hexagonal BN, B-on-N antisite defect (BN), spin magnetic moments of 1 and 0 μB in charge states -1 and -2, respectively by HISS (remark: such values missed their lab check) -> ΔE_rel at q = -1, initial geometry q = -2 1.39 eV, ΔE_rel at q = -2, initial geometry q = -1 0.90 eV
Si, Si–Pt defect pair (Si_i–Pt_Si), spin magnetic moments of 1 and 0 μB in charge states +1 and 0, respectively by r2SCAN (remark: it has rearranged away from the named sites; one charge would lose its carrier to a band; depends on the cell's size; such values missed their lab check) -> ΔE_rel at q = +1, initial geometry q = 0 0.02 eV, Huang-Rhys parameter for charge state +1, from the relaxed geometry of charge state 0 0.79, ħω_eff, charge state q = +1, along the +1/0 configuration coordinate 19 meV, ΔE_rel at q = 0, initial geometry q = +1 0.03 eV, Huang-Rhys parameter for charge state 0, from the relaxed geometry of charge state +1 1.2, ħω_eff, charge state q = 0, along the +1/0 configuration coordinate 26 meV
InGaZnO4 [P2/m], interstitial F next to interstitial F, with its cations ordered, net spin 1 μB at charge -1 and 0 μB at charge -2, in a metastable form at charge -2 by HISS (remark: one charge is never the lowest (negative U); such values missed their lab check) -> ΔE_rel at q = -1, initial geometry q = -2 1.35 eV, Huang-Rhys parameter for charge state -1, from the relaxed geometry of charge state -2 39, ħω_eff, charge state q = -1, along the -1/-2 configuration coordinate 31 meV, ΔE_rel at q = -2, initial geometry q = -1 1.47 eV, Huang-Rhys parameter for charge state -2, from the relaxed geometry of charge state -1 39, ħω_eff, charge state q = -2, along the -1/-2 configuration coordinate 34 meV
baddeleyite-type HfO2, W–Si defect pair (WHf–SiHf), total spin moment of 1 μB in the -1 charge state and 2 μB in the -2 charge state, with a metastable structure in the -1 charge state by HSE06 (remark: may be a broken-symmetry spin state; such values missed their lab check) -> ΔE_rel at q = -1, initial geometry q = -2 1.34 eV, Huang-Rhys parameter for charge state -1, from the relaxed geometry of charge state -2 36, ħω_eff, charge state q = -1, along the -1/-2 configuration coordinate 32 meV, ΔE_rel at q = -2, initial geometry q = -1 1.12 eV, Huang-Rhys parameter for charge state -2, from the relaxed geometry of charge state -1 36, ħω_eff, charge state q = -2, along the -1/-2 configuration coordinate 26 meV
beta-N4Si3, vacancy–Hf defect pair (VN–HfSi), 3-coordinate N site, mean N–Si bond length 1.73 Å, spin-only moments 0 μB (charge -1) and 1 μB (charge -2), charge -2 in a higher-lying local minimum by r2SCAN (remark: such values missed their lab check) -> ΔE_rel at q = -1, initial geometry q = -2 0.66 eV, Huang-Rhys parameter for charge state -1, from the relaxed geometry of charge state -2 11, ħω_eff, charge state q = -1, along the -1/-2 configuration coordinate 46 meV, ΔE_rel at q = -2, initial geometry q = -1 0.63 eV, Huang-Rhys parameter for charge state -2, from the relaxed geometry of charge state -1 11, ħω_eff, charge state q = -2, along the -1/-2 configuration coordinate 46 meV
4H-SiC [P63mc], interstitial C next to interstitial O, net spin 1 μB at charge -1 and 0 μB at charge -2 by r2SCAN (remark: such values missed their lab check) -> ΔE_rel at q = -1, initial geometry q = -2 0.80 eV, Huang-Rhys parameter for charge state -1, from the relaxed geometry of charge state -2 19, ħω_eff, charge state q = -1, along the -1/-2 configuration coordinate 39 meV, ΔE_rel at q = -2, initial geometry q = -1 0.48 eV, Huang-Rhys parameter for charge state -2, from the relaxed geometry of charge state -1 8.2, ħω_eff, charge state q = -2, along the -1/-2 configuration coordinate 53 meV
wurtzite GaN [P63mc], In on Ga's site next to interstitial N, net spin 2 μB at charge +1 and 1 μB at charge 0, in a metastable form at charge 0 by HISS (remark: the pair isn't bound at some charges; such values missed their lab check) -> ΔE_rel at q = +1, initial geometry q = 0 1.14 eV, Huang-Rhys parameter for charge state +1, from the relaxed geometry of charge state 0 36, ħω_eff, charge state q = +1, along the +1/0 configuration coordinate 29 meV, ΔE_rel at q = 0, initial geometry q = +1 0.91 eV, Huang-Rhys parameter for charge state 0, from the relaxed geometry of charge state +1 23, ħω_eff, charge state q = 0, along the +1/0 configuration coordinate 35 meV
beta-Ga2O3 [C2/m, no. 12], vacancy–S defect pair (VGa–SO), Ga site with 4 O neighbours at a mean 1.84 Å and O site with 3 Ga neighbours at a mean 1.91 Å, magnetic moment 0 μ_B at q = -1 and 1 μ_B at q = -2, metastable configuration at q = -1 by r2SCAN (remark: the same atoms are lower as another defect; a lower electronic state was found; one charge is never the lowest (negative U); such values missed their lab check) -> ΔE_rel at q = -1, initial geometry q = -2 1.43 eV
alpha-Al2O3 [R-3c, no. 167], As dopant on an Al site (AsAl), spin magnetic moments of 0 and 1 μB in charge states +2 and +1, respectively by HISS (remark: one charge is never the lowest (negative U); such values missed their lab check) -> ΔE_rel at q = +2, initial geometry q = +1 2.13 eV, Huang-Rhys parameter for charge state +2, from the relaxed geometry of charge state +1 26, ħω_eff, charge state q = +2, along the +2/+1 configuration coordinate 77 meV, ΔE_rel at q = +1, initial geometry q = +2 2.31 eV, Huang-Rhys parameter for charge state +1, from the relaxed geometry of charge state +2 30, ħω_eff, charge state q = +1, along the +2/+1 configuration coordinate 72 meV
low quartz (O2Si), vacancy–Zr defect pair (VO–ZrSi), spin magnetic moments of 1 and 0 μB in charge states +1 and 0, respectively by HSE06 (remark: one charge is never the lowest (negative U); such values missed their lab check) -> ΔE_rel at q = +1, initial geometry q = 0 1.42 eV, Huang-Rhys parameter for charge state +1, from the relaxed geometry of charge state 0 32, ħω_eff, charge state q = +1, along the +1/0 configuration coordinate 37 meV, ΔE_rel at q = 0, initial geometry q = +1 1.57 eV, Huang-Rhys parameter for charge state 0, from the relaxed geometry of charge state +1 30, ħω_eff, charge state q = 0, along the +1/0 configuration coordinate 46 meV
bixbyite O3Y2, Ca dopant on an Y site (CaY), Y site with O coordination number 6 and average bond distance 2.28 Å, supercell moment 2 μB for charge +1, 1 μB for charge 0 by DD-r2SCAN (remark: the same atoms are lower as another defect; from an extrapolated curve; such values missed their lab check) -> ΔE_rel at q = +1, initial geometry q = 0 1.21 eV, Huang-Rhys parameter for charge state +1, from the relaxed geometry of charge state 0 33
monoclinic O2Zr [P21/c, no. 14], Ta dopant on a Zr site (TaZr), spin magnetic moments of 0 and 1 μB in charge states +1 and 0, respectively by HISS (remark: such values missed their lab check) -> ΔE_rel at q = +1, initial geometry q = 0 0.95 eV, Huang-Rhys parameter for charge state +1, from the relaxed geometry of charge state 0 14, ħω_eff, charge state q = +1, along the +1/0 configuration coordinate 64 meV, ΔE_rel at q = 0, initial geometry q = +1 0.91 eV, Huang-Rhys parameter for charge state 0, from the relaxed geometry of charge state +1 14, ħω_eff, charge state q = 0, along the +1/0 configuration coordinate 61 meV
c-In2O3, As dopant on an O site (AsO), total spin moment of 0 μB in the +5 charge state and 1 μB in the +4 charge state, with a metastable structure in the +5 charge state by r2SCAN (remark: it has rearranged away from the named sites; one charge is never the lowest (negative U); an unsure charge correction; from an extrapolated curve; such values missed their lab check) -> ΔE_rel at q = +4, initial geometry q = +5 1.73 eV
N2OSi2 [Cmc21, no. 36], Sb dopant on a Si site (SbSi), total spin moment of 1 μB in the -2 charge state and 0 μB in the -3 charge state, with a metastable structure in the -3 charge state by DD-r2SCAN (remark: one charge is never the lowest (negative U); the same atoms are lower as another defect; such values missed their lab check) -> ΔE_rel at q = -2, initial geometry q = -3 1.36 eV, Huang-Rhys parameter for charge state -2, from the relaxed geometry of charge state -3 34, ħω_eff, charge state q = -2, along the -2/-3 configuration coordinate 35 meV, ΔE_rel at q = -3, initial geometry q = -2 1.44 eV, Huang-Rhys parameter for charge state -3, from the relaxed geometry of charge state -2 38, ħω_eff, charge state q = -3, along the -2/-3 configuration coordinate 33 meV
AsGa, Bi dopant on a Ga site (BiGa), spin magnetic moments of 1 and 0 μB in charge states +1 and 0, respectively by DD-r2SCAN (remark: such values missed their lab check) -> ΔE_rel at q = +1, initial geometry q = 0 0.10 eV, Huang-Rhys parameter for charge state +1, from the relaxed geometry of charge state 0 4.9, ħω_eff, charge state q = +1, along the +1/0 configuration coordinate 19 meV, ΔE_rel at q = 0, initial geometry q = +1 0.10 eV, Huang-Rhys parameter for charge state 0, from the relaxed geometry of charge state +1 4.9, ħω_eff, charge state q = 0, along the +1/0 configuration coordinate 20 meV
anatase (O2Ti), Co dopant on a Ti site (CoTi), total spin moment of 1 μB in the 0 charge state and 2 μB in the -1 charge state, with a metastable structure in the -1 charge state by r2SCAN (remark: the same atoms are lower as another defect; a lower electronic state was found; such values missed their lab check) -> ΔE_rel at q = 0, initial geometry q = -1 0.80 eV, Huang-Rhys parameter for charge state 0, from the relaxed geometry of charge state -1 13, ħω_eff, charge state q = 0, along the 0/-1 configuration coordinate 52 meV, ΔE_rel at q = -1, initial geometry q = 0 0.81 eV, Huang-Rhys parameter for charge state -1, from the relaxed geometry of charge state 0 14, ħω_eff, charge state q = -1, along the 0/-1 configuration coordinate 50 meV
AlN, Mo dopant on an Al site (MoAl), total spin moment of 3 μB in the 0 charge state and 4 μB in the -1 charge state, with a metastable structure in the 0 charge state by DD-r2SCAN (remark: such values missed their lab check) -> ΔE_rel at q = 0, initial geometry q = -1 0.76 eV, Huang-Rhys parameter for charge state 0, from the relaxed geometry of charge state -1 14, ħω_eff, charge state q = 0, along the 0/-1 configuration coordinate 46 meV, ΔE_rel at q = -1, initial geometry q = 0 0.76 eV, Huang-Rhys parameter for charge state -1, from the relaxed geometry of charge state 0 15, ħω_eff, charge state q = -1, along the 0/-1 configuration coordinate 42 meV
zinc-blende GaP [F-43m], Mn on Ga's site, net spin 4 μB at charge 0 and 5 μB at charge -1 by HISS (remark: from an extrapolated curve; such values missed their lab check) -> ΔE_rel at q = 0, initial geometry q = -1 0.10 eV, Huang-Rhys parameter for charge state 0, from the relaxed geometry of charge state -1 4.3
MgO, O self-interstitial (O_i), spin magnetic moments of 1 and 0 μB in charge states -1 and -2, respectively by r2SCAN (remark: one charge is never the lowest (negative U); such values missed their lab check) -> ΔE_rel at q = -1, initial geometry q = -2 2.10 eV, ΔE_rel at q = -2, initial geometry q = -1 2.56 eV
wurtzite ZnO [P63mc], Tc on Zn's site, net spin 3 μB at charge +2 and 4 μB at charge +1, in a metastable form at charge +2 by r2SCAN (remark: from an extrapolated curve; such values missed their lab check) -> ΔE_rel at q = +1, initial geometry q = +2 0.88 eV, Huang-Rhys parameter for charge state +1, from the relaxed geometry of charge state +2 29
zinc-blende CdTe [F-43m], interstitial H, net spin 1 μB at charge 0 and 0 μB at charge -1 by HISS (remark: one charge is never the lowest (negative U); such values missed their lab check) -> ΔE_rel at q = 0, initial geometry q = -1 0.90 eV
hexagonal La2O3 [P-3m1, no. 164], Ti dopant on a La site (TiLa), spin magnetic moments of 1 and 0 μB in charge states +2 and +1, respectively by r2SCAN (remark: one charge would lose its carrier to a band; from an extrapolated curve; such values missed their lab check) -> ΔE_rel at q = +2, initial geometry q = +1 0.70 eV, Huang-Rhys parameter for charge state +2, from the relaxed geometry of charge state +1 28
GaSb, vanadium dopant on a Ga site, spin magnetic moments of 2 and 3 μB in charge states 0 and -1, respectively by HSE06 (remark: such values missed their lab check) -> ΔE_rel at q = 0, initial geometry q = -1 0.13 eV, Huang-Rhys parameter for charge state 0, from the relaxed geometry of charge state -1 15, ħω_eff, charge state q = 0, along the 0/-1 configuration coordinate 9 meV, ΔE_rel at q = -1, initial geometry q = 0 0.13 eV, Huang-Rhys parameter for charge state -1, from the relaxed geometry of charge state 0 14, ħω_eff, charge state q = -1, along the 0/-1 configuration coordinate 9 meV
tetragonal rutile O2Sn, Ir dopant on a Sn site (IrSn), spin magnetic moments of 1 and 2 μB in charge states +2 and +1, respectively by r2SCAN (remark: one charge would lose its carrier to a band; from an extrapolated curve; such values missed their lab check) -> ΔE_rel at q = +2, initial geometry q = +1 0.55 eV, Huang-Rhys parameter for charge state +2, from the relaxed geometry of charge state +1 10